{"formula": "bare (0001)-oriented β-Si₃N₄ surface", "case": "surface N atom (bonded to 2 Si, and to C of the adsorbate; 0.4 Å below the adsorbate-free surface's top heavy atom) beside intact adsorbed CO2, at a coverage of 0.67/nm²", "xc": "HSE06 ΔSCF on r2SCAN+rVV10 geometries", "remark": "its lab check passed, but had no case like this; the surface is metastable, as it has a lower form", "N 1s core-level binding energy (CLBE, from the surface's pre-adsorption vacuum level, aligned to one measured peak) [eV]": 404.71, "binding energy offset of the nitrogen 1s photoemission peak from the substrate's own peak [eV]": 2.05}
{"formula": "non-crystalline Si₂N₂O with 1.7 NH₂, 3.4 OH and 3.4 NH terminations per nm²", "case": "surface N atom (bonded to 3 H and Si; donating an H bond to F, donating an H bond to N; 0.5 Å below the adsorbate-free surface's top heavy atom) beside intact adsorbed WF6, at a coverage of 0.85/nm²", "xc": "r2SCAN ΔSCF on r2SCAN+rVV10 geometries", "remark": "its lab check passed, but had no case like this; one small patch, and a learned potential made the glass; the surface is metastable, as it has a lower form; a bond of the surface opens", "N 1s core-level binding energy (CLBE, from the surface's pre-adsorption vacuum level, aligned to one measured peak) [eV]": 406.06, "binding energy offset of the nitrogen 1s photoemission peak from the substrate's own peak [eV]": 3.86, "initial-state contribution to the N 1s core-level shift relative to the substrate peak [eV]": 2.85, "N 1s core-level shift from the substrate line (final-state part only) [eV]": 1.01}
{"formula": "(101) surface of α-cristobalite SiO₂ with NH₂ at a coverage of 4.9 nm⁻²", "case": "surface N atom (bonded to H and Si, and to Al of the adsorbate; level with the adsorbate-free surface's top heavy atom) beside the adsorbed product of the step N-H* + AlCl3 → N-AlCl2* + HCl, at a coverage of 0.61/nm²", "xc": "PBEsol ΔSCF on r2SCAN+rVV10 geometries", "remark": "its lab check passed, but had no case like this; one of several forms of this termination; the surface is metastable, as it has a lower form; the product may have lower forms", "N 1s core-level binding energy (CLBE, from the surface's pre-adsorption vacuum level, aligned to one measured peak) [eV]": 401.98}
{"formula": "Ir(111)-(2×2) with 0.25 ML of O in fcc sites", "case": "N atom (bonded to 3 C and Al) of intact adsorbed AlH3(NMe3), at a coverage of 0.98/nm²", "xc": "r2SCAN ΔSCF on r2SCAN+rVV10 geometries", "remark": "its lab check passed, but had no case like this; at best metastable, as a reacted form is lower", "N 1s core-level binding energy relative to EF (calibrated against one experimental peak) [eV]": 399.33}
{"formula": "bare θ-TaN(0001), ending in Ta", "case": "N atom (in C2H6N; bonded to 2 C, and to 3 Ta of the surface) of reacted SiMe2(NMe2)2 (split into C4H12NSi (on Ta) and C2H6N (on Ta)), at a coverage of 1.12/nm²", "xc": "RPBE ΔSCF on r2SCAN+rVV10 geometries", "remark": "its lab check passed, but had no case like this; the surface is metastable, as it has a lower form; other products may be lower", "N 1s core-level binding energy relative to EF (calibrated against one experimental peak) [eV]": 399.45, "binding energy offset of the nitrogen 1s photoemission peak from the substrate's own peak [eV]": 1.43}
{"formula": "a-HfO₂ with OH coverage of 6.7 nm⁻²", "case": "N atom (bonded to 2 C and Si, and to Hf of the surface) of intact adsorbed SiH2(NMe2)2, at a coverage of 0.84/nm²", "xc": "r2SCAN ΔSCF on r2SCAN+rVV10 geometries", "remark": "its lab check passed, but had no case like this; one small patch, and a learned potential made the glass", "N 1s core-level binding energy (CLBE, from the surface's pre-adsorption vacuum level, aligned to one measured peak) [eV]": 403.54}
{"formula": "bare Mo(110)", "case": "N atom (bonded to 2 C and W) of intact adsorbed W(NtBu)2(NMe2)2, coverage 0.65 per nm²", "xc": "RPBE ΔSCF on r2SCAN+rVV10 geometries", "remark": "its lab check passed, but had no case like this; partly dissociated, with a bond stretched by over 18%; at best metastable, as a reacted form is lower", "N 1s core-level binding energy relative to EF (calibrated against one experimental peak) [eV]": 398.12}
{"formula": "bare β-Ga2O3(010)", "case": "N atom (in C6H18HfN3; bonded to 2 C and Hf) of the adsorbed product of the step Hf(NMe2)4 → Hf(NMe2)3* + NMe2*, coverage 0.73 per nm²", "xc": "PBEsol ΔSCF on r2SCAN+rVV10 geometries", "remark": "its lab check passed, but had no case like this; the surface is metastable, as it has a lower form; the product may have lower forms", "N 1s core-level binding energy (CLBE, from the surface's pre-adsorption vacuum level, aligned to one measured peak) [eV]": 404.07}
{"formula": "AlN(10-10) with one NH₂ adsorbed at each top-layer Al site and one H at each top-layer N site", "case": "N atom (in H7N3Ta; bonded to 2 H and Ta; one of 2 alike) of the adsorbed product of the step N-H* + N-Ta(NH2)4* → (N)2Ta(NH2)3* + NH3 (earlier: TaCl5 binds at N-H and loses Cl as HCl, then NH3 replaces the grafted group's Cl with NH2, releasing HCl (four times)), at a coverage of 1.08/nm²", "xc": "r2SCAN ΔSCF on r2SCAN+rVV10 geometries", "remark": "its lab check passed, but had no case like this; one NH2 had gained or lost an atom beforehand, which the equation doesn't show; the product may have lower forms", "N 1s core-level binding energy (CLBE, from the surface's pre-adsorption vacuum level, aligned to one measured peak) [eV]": 402.37, "binding energy offset of the nitrogen 1s photoemission peak from the substrate's own peak [eV]": 1.50, "initial-state contribution to the N 1s core-level shift relative to the substrate peak [eV]": 0.52, "N 1s core-level shift from the substrate line (final-state part only) [eV]": 0.98}
{"formula": "O(2×1)/W(110) with threefold-hollow adsorption at θ_O = 0.5", "case": "N atom (in H3N2; bonded to 2 H and N, and to W of the surface) of the adsorbed product of the step N2H4 → NHNH2* + H* (N2H4 dissociates at a bond to H), at a coverage of 0.88/nm²", "xc": "PBEsol ΔSCF on r2SCAN+rVV10 geometries", "remark": "its lab check passed, but had no case like this; the product may have lower forms", "N 1s core-level binding energy relative to EF (calibrated against one experimental peak) [eV]": 400.84}
{"formula": "clean (110) face of TiO₂ in the rutile structure", "case": "N atom (in H3N2; bonded to 2 H and N, and to Ti of the surface) of the adsorbed product of the step N2H4 → NHNH2* + H* (N2H4 dissociates at a bond to H), at a coverage of 0.87/nm²", "xc": "PBEsol ΔSCF on r2SCAN+rVV10 geometries", "remark": "the product may have lower forms", "N 1s core-level binding energy (CLBE, from the surface's pre-adsorption vacuum level, aligned to one measured peak) [eV]": 406.38}
{"formula": "metal-insulator-metal stack (amorphous HfO₂, TiN(001) electrodes, O excess of 5.2 atoms/nm²)", "case": "N atom (bonded to 5 Ti at 2.06 to 2.10 Å; 3.0 Å from the defect's centre; 4.3 Å into the electrode from the electrode's other outer plane) at an N vacancy (4.3 Å into the electrode from the electrode's outer plane) in a stack", "xc": "PBEsol ΔSCF on r2SCAN geometries", "remark": "atoms' shifts narrowly missed their lab check; one small model of the interface; the stack has a lower, rebuilt form; includes a wider rearrangement of the stack", "Fermi-level-referenced N 1s binding energy (calibrated with one measured line) [eV]": 396.88, "N 1s core-level shift relative to the mean binding energy inside the defect-free electrode [eV]": -0.62, "ΔE_init(N 1s) relative to the mean binding energy inside the electrode of the defect-free cell [eV]": -0.52, "screening contribution to the N 1s binding-energy shift, referenced to the average inside the electrode of the defect-free stack [eV]": -0.10}